| Crystal | Case | Functional | Remark | Solute segregation energy, referenced to a substitutional site in bulk CuAl2 (negative values favour segregation) [eV] |
|---|---|---|---|---|
| Ni replacing Cu at the (211) twin in θ CuAl2 | Cu-site substitution at the site of greatest compression, GB area per solute 0.74 nm² | r2SCAN meta-GGA | not checked against measurements | 0.01 |